With DFT-r2SCAN, we obtain for FePt3Sb8 (space group P2/m) a DOS at E$_F$ of 0.21 per eV per atom.
Calculations on TaVMo2 (space group Pmma) with DFT-r2SCAN yield a bare plasma frequency ω$_{pl}$ of 7.05 eV, a v$_F$,rms of 6.71 ×10⁵ m/s, a ρ·λ of 7.32 ×10⁻¹⁶ Ω m², an ω$_p$,min of 6.11 eV, a largest intraband plasma frequency of 7.75 eV and a resistivity × MFP along the best axis of 6.21 ×10⁻¹⁶ Ω m².
With DFT-r2SCAN, we obtain for CaGeIrZn (space group R3m, rhombohedral) an avg. Bader charge (Ca) of 1.42 e, an avg. Bader charge (Ir) of -1.43 e, an avg. Bader charge (Zn) of 0.08 e and an avg. Bader charge (Ge) of -0.07 e.
With DFT-r2SCAN, we obtain for ThH2S (space group Pmmn) a splitting of the top two valence bands of 0.54 eV.
Calculations on AuGa$_{10}$La$_2$ (space group I4/mmm, tetragonal) with DFT-r2SCAN yield a CIE 1976 lightness of 83, a CIELAB a* (+ red, − green) of 1, a CIELAB b* (+ yellow, − blue) of -2 and a CIELAB chroma C* of 2.
Calculations on potassium orthostannate (space group P$\bar{1}$, triclinic) with DFT-r2SCAN yield an electron effective mass m* of 0.48 m_e.
Calculations on Ge$_6$V$_6$Y (space group P6/mmm, hexagonal) with DFT-r2SCAN yield a stiffness matrix element C$_{11}$ of 293 GPa, a stiffness matrix element C$_{12}$ of 78.7 GPa, a stiffness matrix element C$_{13}$ of 83.3 GPa, a stiffness matrix element C$_{33}$ of 328 GPa and a stiffness matrix element C$_{44}$ of 111 GPa.
With r2SCAN+rVV10, we obtain for K2Sb2TeS3 (space group P1) a splitting of the top two valence bands of 0.38 eV.
Calculations on LaO$_{24}$Y$_{15}$ (space group C2, monoclinic) with DFT-HSE06 yield a computed lowest direct bandgap of 5.57 eV and a computed band gap including spin-orbit coupling of 5.51 eV.
Calculations on CuInSn$_2$ (space group R3m, rhombohedral) with DFT-r2SCAN yield an enthalpy of formation of 0.1 eV atom⁻¹.
Calculations on Be$_3$FeOs$_2$ (space group P6$_3$/mmc, hexagonal) with DFT-r2SCAN yield an unscreened free-electron (Drude) plasma energy of 3.46 eV, a first (lowest) plasmon energy of 23.11 eV, a negative of the ratio of the real to the imaginary part of the permittivity at 633 nm of 0.36, a total solar absorptance of an opaque surface of 34 %, a fraction of daylight transmitted by a 10-nm-thick film of 19 % and an energy width ΔE of the hyperbolic window of 0.00 eV.
With DFT-r2SCAN, we obtain for ThRuIn (space group C2/m) a DOS at E$_F$ of 0.44 per eV per atom.